Computed values

Crystal, Symmetry, Case, Method, Remark, Result
A15 Mo3Sn, Pm-3n, +1.6% biaxial strain in the (110) plane, PBEsol, without LO-TO splitting, highest zone-center phonon frequency 239 cm-1
Ga4As2PSb, "I-4, tetragonal", -, GFN1-xTB (tight binding), -, shear modulus (Hill average) 28.45 GPa; Young's modulus (Hill average) 73.63 GPa; highest zone-centre vibration of the computed cell 291.2 cm⁻¹; energy of mixing from Ga4P3Sb and Ga4As3Sb in the I-42m structure -5.902 meV/atom; Poisson's ratio (Hill average) 0.294; Vickers hardness (empirical estimate) 4.296 GPa
PbCa3O5, "P-43m, cubic", -, r2SCAN+rVV10, -, mean electron effective mass 0.38 m_e
YGe2, "Fddd, orthorhombic", -, r2SCAN, -, lattice constant a 5.610 Å; lattice constant b 5.605 Å; lattice constant c 16.55 Å; density 5.977 g/cm³; mean distance to the nearest neighbour 2.706 Å; mean distance from Ge to its 3 nearest neighbours 2.540 Å
Pt3Au2, P-3m1, -, r2SCAN, without LO-TO splitting, highest zone-center phonon frequency 155 cm-1
MnZr2B4, "Immm, orthorhombic", -, HSE06, -, net magnetic moment 0.5 μB/atom
Al3Ti2Hf2, "P6/mmm, hexagonal", -, r2SCAN, -, volume 18 Å³/atom
Zr3HfO8, "P2/m, monoclinic", -, GAM, -, formation energy -3.0 eV/atom
Sn2AuAg, "P4/mmm, tetragonal", at the lattice parameters of AgInSn2, WC, without LO-TO splitting, highest zone-center phonon frequency 77 cm-1
LiBC4P4, "P-43m, cubic", -, r2SCAN, -, volume 28 Å³/atom
GaAlIn2N3As, "Pm, monoclinic", -, r2SCAN, -, density of states within about 0.4 eV of the Fermi level 0.102 states/eV per atom; highest zone-centre vibration of the computed cell 637.2 cm⁻¹; energy of mixing from In2Al2N3As and In2Ga2N3As in the Pm structure -3.721 meV/atom
Rb2Cu2HfS4, C222, -1.5% uniaxial strain along [001], HSEsol, "doubtful: the k-points may have missed a band edge, or a crossing of bands", theoretical band gap 3.2 eV
Al3Cu4Ag, "P3m1, trigonal", -, MACE-MPA-0 (machine-learned potential), without LO-TO splitting, highest zone-center phonon frequency 295 cm-1
TaW2MoN4, Pmm2, -, PET-MAD-S 1.6 (machine-learned potential), -, lowest optical phonon at the zone centre (negative if imaginary) 87.95 cm⁻¹
CaSr2O3, "P-3m1, trigonal", (0001) in-plane biaxial strain of -1%, rigid-ion Morse (force field), -, "energy relative to the unstrained cell 1.308 meV/atom; mean in-plane stress, positive in tension -1.358 GPa"
AlGaNiZn, "P4mm, tetragonal", -, SCAN, -, volume 13 Å³/atom